Simulation summary

Task: estimate the scalar-relativistic PBE0 result for an isolated system of one neutral iodine atom and one neutral bismuth atom (lowest electronic state found, relative to the separated-atom limit) (remark: not checked against measurements).
Answer: interatomic potential at 0.4 Å 9317.8 eV, interatomic potential at 0.45 Å 6566.6 eV, interatomic potential at 0.5 Å 4790.3 eV, interatomic potential at 0.6 Å 2697.1 eV, interatomic potential at 0.7 Å 1579.9 eV and interatomic potential at 0.8 Å 973.3 eV